Within PBEsol, Sn on C's site in 3C-SiC (F-43m) (charge +3, 3 unpaired electrons) (remark: its small supercell probably lowers the symmetry; from a small supercell, whose images affect the defect strongly) is found to have a minimum principal value of the onsite force-constant tensor Φii of the tin atom of 16.6 eV/Å², an on-site IFC of Sn (intermediate axis) of 16.6 eV/Å² and a maximum principal value of the onsite force-constant tensor Φii of the tin atom of 16.8 eV/Å².